DFT results

According to OFR2, BaHg2Mg5 [Immm] (remark: doubtful: it includes the strain energy of another functional's geometry) has a ΔE_f of -0.27 eV per atom.
According to RPA@r2SCAN, InPSeZn [R3m] (remark: doubtful: it includes the strain energy of another functional's geometry) has a ΔE_f of -0.58 eV per atom.
At the r²SCAN level, As3In4Sb [P-4m2] shows a ΔE_f of -0.34 eV per atom.
According to PET-OMat-S (machine-learned potential), HfS3TeZr [P3m1] (remark: doubtful: it includes the strain energy of another functional's geometry) has a ΔE_f of -1.37 eV per atom.